[r2SCAN with a full core hole] amorphous phase of In-Ga-Zn-O with 3:1:2 cation stoichiometry, mean spectrum of 32 random O atoms, defect-free, 1 eV broadening, energy scale calibrated to ZnO's measured peak (remark: not checked against measurements; a learned potential made the glass): peak cross-section of the O K-edge absorption (1st of 2 peaks) = 0.89 Mb, peak cross-section of the O K-edge absorption (2nd of 2 peaks) = 0.76 Mb
[scalar-relativistic PBE0] an isolated pair of neutral Ag and Sn atoms, lowest electronic state found, relative to the separate atoms (remark: not checked against measurements): interaction energy (0.35 Å apart) = 8931.3 eV, interaction energy (0.4 Å apart) = 6170.9 eV, interaction energy (0.45 Å apart) = 4466.2 eV, interaction energy (0.5 Å apart) = 3328.9 eV, interaction energy (0.6 Å apart) = 1896.1 eV, interaction energy (0.7 Å apart) = 1088.9 eV
[r2SCAN on HSE06 geometries] 4H-SiC [P63mc], O-Cl pair (O_{i}–Cl_{C}), 4H polytype, charge 0, spin 1/2, on the quasi-cubic site of C, about Cs symmetry, nucleus: Si with 4 C at 1.90 to 1.91 Å, 3.38 Å from the atom with the most spin (remark: the isotropic part lacks core polarization): isotropic ²⁹Si hyperfine coupling a = -55.8 MHz, axial ²⁹Si hyperfine coupling b (A∥ = a + 2b) = -2.35 MHz
[DD-PBE0] diffusion of the interstitial H along the Σ7 (321)[-111] symmetric tilt grain boundary in diamond-cubic Si, charge 0 (remark: not checked against measurements): segregation energy from the same defect in bulk Si (negative if bound) = -0.96 eV